We ran PBEsol on HSE06 geometries on vanadium substituting for Si next to F substituting for C in 4H-carborundum (4H polytype, charge +3, spin 1/2, on the quasi-cubic site of C and the quasi-cubic site of Si, about C1 symmetry, nucleus: Si with 4 C at 1.85 to 1.94 Å and 1 V at 2.62 Å, 2.62 Å from the atom with the most spin) (remark: the isotropic part lacks core polarization) and found that its ²⁹Si isotropic hyperfine coupling constant is -34.3 MHz and its anisotropic ²⁹Si hyperfine constant b (A∥ = a + 2b) is -1.24 MHz.
We ran PBEsol on HSE06 geometries on Mg at an interstitial site in diamond cubic elemental silicon (charge +1, spin 1/2, about Td symmetry, nucleus: Si with 4 Si at 2.35 to 2.36 Å, 7.09 Å from the atom with the most spin, mean of 12 alike) (remark: probably depends on the cell's size; sensitive to the k-mesh; the isotropic part lacks core polarization) and found that its ²⁹Si isotropic hyperfine coupling constant is -2.15 MHz and its anisotropic ²⁹Si hyperfine constant b (A∥ = a + 2b) is -0.24 MHz.
When Na at an interstitial site next to C substituting for O in alpha-quartz silicon(IV) oxide (P3221, No. 154) (charge 0, spin 1/2, about C1 symmetry, nucleus: Si with 3 O at 1.61 to 1.64 Å and 1 C at 1.82 Å, 1.82 Å from the atom with the most spin) is calculated with PBEsol on HSE06 geometries (remark: the isotropic part lacks core polarization), the ²⁹Si isotropic hyperfine coupling constant is 38.2 MHz and the anisotropic ²⁹Si hyperfine constant b (A∥ = a + 2b) is -1.43 MHz.
When W at an interstitial site in zincblende Si0.5Ge0.5 (an ordered alloy, charge +1, spin 1/2, about C3v symmetry, nucleus: Si with 4 Ge at 2.39 to 2.41 Å, 4.6 Å from the atom with the most spin, mean of 6 alike) is calculated with PBEsol on HSE06 geometries (remark: sensitive to the k-mesh; the isotropic part lacks core polarization), the ²⁹Si isotropic hyperfine coupling constant is 1.60 MHz and the anisotropic ²⁹Si hyperfine constant b (A∥ = a + 2b) is 0.30 MHz.